Q: What does GGA-PBE give for Pt2Ni6GeSi7 [Pm]?
A: The d_min(Ge–first shell) is 2.396 Å and the longest Ge bond length in the first coordination shell is 2.845 Å.

Q: What does GGA-PBE give for monoclinic IrPtGeSi [Pm, no. 6]?
A: The d_min(Ge–first shell) is 2.475 Å and the longest Ge bond length in the first coordination shell is 2.950 Å.

Task: estimate the GGA-PBE result for Ge3Si3N8 [C2].
Answer: d_min(Ge–first shell) 1.847 Å and longest Ge bond length in the first coordination shell 1.881 Å

Q: What does rev-vdW-DF2 give for monoclinic ordered GeS₀.₂₅Se₀.₇₅ [P2₁, no. 4]?
A: The d_min(Ge–first shell) is 2.459 Å and the longest Ge bond length in the first coordination shell is 2.619 Å.

Q: What does GGA-PBEsol give for monoclinic NbNiGe₂Si₂ [C2, no. 5]?
A: The d_min(Ge–first shell) is 2.546 Å and the longest Ge bond length in the first coordination shell is 2.849 Å.

Q: What does GGA-PBE give for monoclinic Ge₂SiN₄ [P2₁/m, no. 11]?
A: The d_min(Ge–first shell) is 1.839 Å and the longest Ge bond length in the first coordination shell is 1.870 Å.

Task: estimate the GGA-PBE result for orthorhombic Ca₂CdGe [Fmmm, no. 69] (remark: doubtful).
Answer: d_min(Ge–first shell) 3.175 Å

Q: What does r2SCAN+D3(BJ) give for monoclinic Ge₂Si₅C₅ [Cm, no. 8]?
A: The d_min(Ge–first shell) is 1.896 Å and the longest Ge bond length in the first coordination shell is 2.967 Å.

Q: What does GGA-PBE give for a sheet of ordered Sn₀.₅Ge₀.₅O (uniaxial Δa/a0 = +2.4%, with a the shortest lattice vector) (remark: doubtful)?
A: The d_min(Ge–first shell) is 1.938 Å.

Q: What does GGA-PBEsol give for SnGeSi2O8 [P2/m]?
A: The d_min(Ge–first shell) is 1.892 Å and the longest Ge bond length in the first coordination shell is 1.923 Å.